At the GGA-PBEsol level, an unsupported nanowire of diameter 0.46 nm with its axis along [110], made of Co-Al compound CoAl (space group Pm-3m, No. 221) (modeled as a periodic Al<sub>3</sub>Co<sub>3</sub> cell of 6 atoms) shows a proportion of bulk bonds up to 2.93 Å long missing from the unrelaxed as-cut structure of 57 % and an undercoordinated atom fraction (as cut, before relaxation) of 100 %.